First-principles data

Within HSE06, on the structure from r2SCAN+U, Fe2TiO5 (space group C2/c) is found to have an optical permittivity ε_opt of 5.86.
La2CuGe3 (space group P-6m2) was studied in isotropic Eliashberg theory in r2SCAN, where its isotropic Migdal–Eliashberg critical temperature equals 3.7 K.
Within r2SCAN, Ti4CN3 (space group R-3m) is found to have a G of 205 GPa and a Young's modulus E of 498 GPa.
Within r2SCAN, Lu2ZnS4 (space group P63mc) is found to have a G of 35 GPa and a Young's modulus E of 91 GPa.